First-principles data

Task: estimate the r²SCAN result for triclinic Mn₂Fe₃CrP₆O₂₄(101̄) surface in #1.
Answer: γ_surf 0.7 J m⁻²